Computed values

According to PBE, Cr6Ga2Al3 [P63mc, hexagonal] has a net magnetic moment of 0.00 μB per atom.